First-principles data

Task: estimate the r2SCAN on r2SCAN+rVV10 geometries result for a 180° domain wall on (213̄0) in wurtzite-type AlN containing a N vacancy (IDB* wall with one kink per 2.5 unit cells, moving by kink propagation, q = +1, wall area per defect 82 Å²) (remark: not checked against measurements; uncorrected for its images' field, which can attract the wall).
Answer: barrier for the wall to step through the defect (easier direction) 0.647 eV, barrier for the wall to step through the defect (harder direction) 0.648 eV, highest overall climb for the wall to pass the defect (easier direction) 1.252 eV and highest overall climb for the wall to pass the defect (harder direction) 1.290 eV

Q: What does r2SCAN on HSE06 geometries give for a substitutional Be impurity in c-Si (spin-1/2 defect with charge -1 in a roughly C_3v configuration) (remark: probably depends on the cell's size)?
A: The net spin on all the Be atoms is 0.10 electrons and the net spin on all the Si atoms is 0.90 electrons.

Q: What does rev-vdW-DF2 give for solid Al(acac)3 (molecular crystal, space group P21/c, 4 formula units per primitive cell) (remark: this method missed its lab check on differences between like compounds)?
A: The change in zero-point energy on sublimation is -6.6 kJ/mol.

Q: What does r2SCAN+rVV10 give for single Ru atom on freestanding 1H-phase MoS₂ monolayer with both S atoms removed from each of two neighbouring columns (transition-state structure for through-plane migration across the sheet)?
A: The distance from the sheet's mid-plane is 0.22 Å, the Bader charge of Ru is -0.34 e, the Hirshfeld moment of Ru is 0.75 μB, the net spin moment is 0 μB, the shortest Ru-Mo distance is 2.29 Å and the deformation energy of the sheet is 2.62 eV.

Q: What does r2SCAN+rVV10 give for the reaction O-H* + RuCpEt(CO)2 → O-Ru(C5H5)(CO)2* + C2H6 (RuCpEt(CO)2 = dicarbonyl(cyclopentadienyl)(ethyl)ruthenium) on methyl-functionalized amorphous SiO₂ (model of SiOCH) with 2.8 Si-CH₃/nm² and 1.4 OH/nm² (slab cell with a surface area of 1.45 nm²) (remark: not checked against measurements; one patch of a glass that a learned potential made; the slab may have a lower form)?
A: The reaction energy (from the separated reactants to the adsorbed products) is -0.82 eV, the reaction energy (from the separated reactants to the separated products) is -0.51 eV and the desorption energy of the gaseous product is 0.31 eV.

Q: What does B2GP-PLYP-D3(BJ)//ωB97X-D3(BJ) give for the process e⁻ + V(OH)₃ → V(OH)₂ + OH⁻ (dissociative attachment, gas phase) (remark: not checked against measurements)?
A: The thermochemical threshold energy at 0 K is 2.11 eV.

Q: What does r2SCAN give for an In atom (bonded to 5 O; to 6 O without the defect; 2.61 Å from the defect) at an O vacancy (charge 0; the missing O was bonded to 4 In; nearest metals In at 1.6 Å, In at 2.0 Å, In at 2.2 Å, In at 2.6 Å and Ga at 3.7 Å) in amorphous In-Ga-Zn oxide (In:Ga:Zn = 4:1:1) (remark: such values missed their lab check, which had only other elements; a learned potential made the glass; it may ionize in a larger cell)?
A: The quadrupole coupling C_Q of ¹¹⁵In is -137 MHz and the field-gradient asymmetry η is 0.78.

Task: estimate the PBE0-D3(BJ)//ωB97X-D3(BJ) result for the gas-phase dissociation Te(OEt)2 → Te(OEt) + OEt (remark: not checked against measurements; a structure keeps a stray imaginary mode).
Answer: bond dissociation energy at 0 K 2.20 eV

Q: What does HSE06 on r2SCAN geometries give for a Zn atom (bonded to 4 O; 3.04 Å from the defect) at an O vacancy (charge +2; the missing O was bonded to 1 Ga and 2 Zn; nearest metals Ga at 1.9 Å, Zn at 2.9 Å, Ga at 2.9 Å, Zn at 3.0 Å and Zn at 3.1 Å) in non-crystalline Ga-Zn oxide of metal composition Ga:Zn = 2:1 (remark: such values missed their lab check; a learned potential made the glass)?
A: The quadrupole coupling C_Q of ⁶⁷Zn is 25.9 MHz.

Task: estimate the DD-PBE0 result for interstitial molecular O₂ in amorphous indium gallium oxide (In:Ga = 2:1) (at a site beside a void where it rests at charge 0 as a triplet O2 molecule, with O bonded to Ga at 2.33 Å, and O bonded to In at 2.41 Å, Fermi level at the conduction band minimum, against O2 gas) (remark: a learned potential made the glass; not checked against measurements, and a related check on crystals missed; without dispersion; one site in one model; includes a lasting rearrangement of the glass).
Answer: formation energy (charge -2) -0.16 eV

Q: What does r2SCAN+rVV10 give for 2-atom W cluster on the W(110) surface (most favorable adsorption geometry found, cluster unreacted with the surface) (remark: this method missed its lab check)?
A: The binding energy per atom against isolated adatoms (positive if bound) is 0.11 eV, the energy to detach one atom as an isolated adatom is 0.23 eV, the energy per atom relative to the bulk metal is 1.34 eV and the binding energy per atom against free atoms (positive if bound) is 7.01 eV.

Q: What does r2SCAN+rVV10 give for Yb-doped m-Hf₀.₅Zr₀.₅O₂ (P21/c), 6.25 cat% Yb, with 1.56% compensating O vacancies (no applied stress, one SQS realization with cell contents Hf₁₅Zr₁₅Yb₂O₆₃)?
A: The mean Bader charge of Yb is 2.19 e, the mean Bader charge of Hf is 2.72 e, the mean Bader charge of Zr is 2.68 e and the mean Bader charge of O is -1.36 e.

Task: estimate the CCSD(T)//ωB97X-D3(BJ) result for the process RuHCl(g) + e⁻ → RuCl(g) + H⁺(g) + 2e⁻ (remark: not checked against measurements; a ground state's spin is unsure).
Answer: thermochemical threshold energy at 0 K 16.13 eV

Task: estimate the r2SCAN with semicore states result for an In atom (bonded to 6 O at 2.09 to 2.28 Å) in amorphous multicomponent oxide with In, Ga and Zn cations in a mole ratio of 4:2:3 (undefected host, quenched structure no. 5) (remark: such values missed their lab check, which had only other elements; a learned potential made the glass).
Answer: quadrupole coupling C_Q of ¹¹⁵In 191 MHz

Task: estimate the r2SCAN on HSE06 geometries result for the complex formed by a Ga monovacancy and an Al dopant on a Ga site in wurtzite GaN (P6₃mc, No. 186) (charge -1, spin 1, about C1 symmetry, nucleus: Al with 4 N at 1.80 to 1.92 Å, part of the defect, 3.87 Å from the atom with the most spin).
Answer: quadrupole coupling eQVzz/h of ²⁷Al -8.02 MHz and net spin on the atom (in its Voronoi cell) -0.001 electrons

Q: What does PBEsol ΔSCF on r2SCAN+rVV10 geometries give for a C atom (bonded to 3 H and Al; one of 2 alike) of intact adsorbed AlMe2Cl on hydroxylated (111) surface of MgO with a bridging OH coverage of 13.1 nm⁻² (coverage = 1.09/nm2) (remark: not checked against measurements)?
A: The core-level C 1s binding-energy shift (relative to C bonded to 3 H and Al in gaseous AlMe2Cl) is -3.35 eV.

Q: What does optB88-vdW//rev-vdW-DF2 give for the reaction CH₃CH(CH)NC(CH₃)O* + O* → CH₃CH(C)NC(CH₃)O* + OH* on the Co(0001) surface (remark: not checked against measurements)?
A: The reaction energy (each species adsorbed separately) is 0.20 eV.

Q: What does HSE06 give for oxygen interstitial in a-InGaZnO₄ (at a site where it rests at charge 0 as a peroxide ion, with O bonded to Ga at 1.84 Å, In at 2.18 Å, and O bonded to Zn at 1.98 Å, Zn at 2.02 Å, Fermi level at the conduction band minimum, against ½O2) (remark: a learned potential made the glass; not checked against measurements, and a related check on crystals missed; one site in one model)?
A: The formation energy (charge 0) is 1.04 eV and the formation energy (charge -2) is -0.94 eV.

Q: What does optB88-vdW//rev-vdW-DF2 give for the reaction SiFCH3* → CH3* + SiF* on Si-terminated CoSi2(111) (remark: not checked against measurements)?
A: The reaction energy (each species adsorbed separately) is 0.30 eV.

Q: What does HSE06 ΔSCF on r2SCAN+rVV10 geometries give for an Al atom (in C2H6Al; bonded to 2 C, and to 2 F of the surface) of reacted AlMe3 (split into C2H6Al (on F) and CH3 (on Al)) on am-Al₂O₃ with a surface F concentration of 7.2 at./nm² (coverage = 0.90/nm2) (remark: its lab check passed, but had no case like this; one small patch, and a learned potential made the glass; the surface is metastable, as it has a lower form; its calibration, in a metal, may not carry over; other products may be lower)?
A: The core-level Al 2p3/2 binding energy (from the vacuum level of the adsorbate-free surface, calibrated to one measured line) is 80.87 eV.

Q: What does r2SCAN give for O at a vacancy trap site in Pd (Fm3̄m, No. 225) (equilibrium vacancies, 1 bar O₂, compound formation excluded) (remark: not checked against measurements; run without spin, though r2SCAN would give the crystal moments)?
A: The log10 of the solubility in O atoms per host atom (100 °C) is -16.9, the log10 of the solubility in O atoms per host atom (400 °C) is -11.0 and the log10 of the solubility in O atoms per host atom (800 °C) is -8.2.

Q: What does optB88-vdW//rev-vdW-DF2 give for the reaction W(CO)6(g) + 2/3 Si3H8(g) → WSi2(s) + 6 CO(g) + 8/3 H2(g) (remark: this method missed its lab check, putting depositions too far uphill)?
A: The electronic reaction energy is 3.90 eV, the reaction free energy with each gas at 1 bar (200 °C) is -0.79 eV, the reaction free energy with each gas at 1 bar (300 °C) is -1.68 eV and the reaction free energy with each gas at 1 bar (400 °C) is -2.55 eV.

Q: What does RPBE ΔSCF on r2SCAN+rVV10 geometries give for an N atom (in H5N2, which has no bond to the surface; bonded to 3 H and N; donating 2 H bonds to O) of reacted N2H4 (turned into H5N2 (with H from the slab, with no bond to the surface)) on TiN(111), with a full layer of O in the places of the next N, and H on one O in three (coverage 1.08 per nm²) (remark: not checked against measurements; an idealized termination; other products may be lower; a charge-transfer final state, so the main line may lie higher)?
A: The core-level N 1s binding-energy shift (relative to N bonded to 2 H and N in gaseous N2H4, after adding the adsorbate-free surface's work function) is 0.26 eV.

Q: What does r2SCAN+rVV10//rev-vdW-DF2 give for SiBr₂Cl₂(a) → SiBrCl₂(a) + Br(a) on the Si-terminated (101̄2) face of NbSi₂ (remark: not checked against measurements)?
A: The reaction energy (each species adsorbed separately) is -1.39 eV.

Task: estimate the B2GP-PLYP-D3(BJ)//ωB97X-D3(BJ) result for the gas-phase ion-pair formation e⁻ + Ag(allyl) → Ag⁺ + allyl⁻ + e⁻ (remark: not checked against measurements).
Answer: thermochemical threshold energy at 0 K 8.39 eV

Task: estimate the r2SCAN+rVV10 result for Al-doped m-Hf₀.₅Zr₀.₅O₂ (P21/c), 12.5 cat% Al, with 3.12% compensating O vacancies (epitaxial constraint: polar phase (111), biaxial strain 0%, orientation of lowest energy for this phase, 1 SQS, Hf₁₄Zr₁₄Al₄O₆₂) (remark: the monoclinic phase is strongly distorted).
Answer: effective coordination number of O 3.0 and mean bond length of O 2.076 Å

Q: What does B3LYP-D4/C-PCM give for aqueous Ga-O scission with HF as the etching species (Ga(OH)F(H₂O)-OGa(OH)₂(H₂O) cluster for Ga₂O₃) (3 added explicit waters, c(etchant) = 1 mol/L, via initial addition of the new group to the metal) (remark: this method missed its lab check; the metal has fewer neighbors than in many solids, so may react far more easily than its film; the metal may hold too few waters; ωB97M-V's barriers on metals are below measured ones; forms with a further bridge, which can be much lower, were left out)?
A: The Gibbs energy rise at 25 °C (between the two points that set ωB97M-V's barrier) is 36.7 kJ/mol.

Q: What does RPBE ΔSCF on r2SCAN+rVV10 geometries give for a Si atom (bonded to 3 H and N; Si-N 1.74 Å; one of 2 alike) of intact adsorbed trisilylamine on Ru(0001)-(2×2) with 0.25 ML of O in hcp sites (coverage = 0.99/nm2) (remark: its lab check passed, but had no case like this; at best metastable, as a reacted form is lower)?
A: The core-level Si 2p3/2 binding energy (from the Fermi level, calibrated to one measured line) is 101.08 eV.

Q: What does PBE0-D3(BJ) give for the gas-phase reaction SnH3F → SnH2 + HF (remark: not checked against measurements)?
A: The reaction enthalpy at 298 K is 130.5 kJ/mol and the reaction entropy at 298 K and 1 bar is 138 J/(mol K).

Task: estimate the optB88-vdW//rev-vdW-DF2 result for the reaction C2* → 2 C* on Si-terminated tetragonal MoSi2(112) (remark: not checked against measurements; the surface itself rearranges).
Answer: reaction energy (each species adsorbed separately) 0.42 eV

Task: estimate the transition-state theory on ωB97M-V//r2SCAN+rVV10 result for (cyclopentadienyl)tris(dimethylamido)hafnium adsorbed on a full inhibitor layer of pivalic acid (bound by tBuCOOH + OH* → C5H9O2* + H2O; 3.3 per nm²), less one molecule per cell, on amorphous HfO₂ with 6.7 OH/nm² (at a gas pressure of 10 Pa, in a 1.19 nm² simulation cell) (remark: not checked against measurements; one patch of a glass that a learned potential made; with estimated vibrations).
Answer: log10 of the equilibrium fractional coverage by the intact molecule, ignoring reactions (250 °C) -4.0

Task: estimate the r2SCAN+rVV10 result for one HF molecule in fluorosilicate glass (SiOF) with 7% F (modelled as Si36F8O68) (at one cell's bottleneck, in a ring of 7 Si and 7 O atoms, centred 2.06 Å from the nearest atom of the undisturbed glass, closest contact H to O 1.77 Å) (remark: the glass is a bond-switching model).
Answer: length of the hop over the barrier 3.7 Å, largest net move of an atom of the glass in the hop over the barrier 0.5 Å, barrier of that single hop from its shallower side (at coarser settings) 0.13 eV and barrier of that single hop from its deeper side (at coarser settings) 0.41 eV